Simulation summary

GeO2 on Ge(111), Ge dangling bond (backed by three Ge) (charge -1; 0.5 Å into the Ge from the interface; nearest its centre are Ge at 0.0 Å, Ge at 2.5 Å and Ge at 2.5 Å) in a stack by PBEsol on HSE06 geometries (remark: atoms' shifts narrowly missed their lab check; one small model of the interface) → defect-induced Ge 2p BE shift in the initial-state approximation (one atom, 0.0 Å from the defect center) -0.76 eV, defect-induced initial-state Ge 2p binding-energy shift averaged over 3 atoms 2.5 Å from the defect center -0.42 eV, defect-induced O 1s BE shift in the initial-state approximation (one atom, 3.1 Å from the defect center) -0.19 eV, defect-induced O 1s BE shift in the initial-state approximation (one atom, 3.4 Å from the defect center) -0.24 eV, defect-induced initial-state O 1s binding-energy shift averaged over 2 atoms 3.7 Å from the defect center -0.20 eV, defect-induced Ge 2p BE shift in the initial-state approximation (one atom, 3.7 Å from the defect center) -0.20 eV